First-principles data

r2SCAN+rVV10 gives a wurtzite Ga0.67Sc0.33N(0001) film sandwiched between Al-terminated RuAl(001) electrodes under short-circuit conditions (8 cation planes thick, ordered alloy with zigzag chains of the rarer cation, CsCl-type RuAl strained to fit the film, abrupt single-domain model, at the interface that the polarization points away from) (remark: not checked against measurements) a surface density of contacts between the film's Sc and the electrode's Al of 9.4 per nm², a shortest contact distance between film Sc and electrode Al atoms of 2.97 Å and an average Sc(film)–Al(electrode) bond length of 3.12 Å.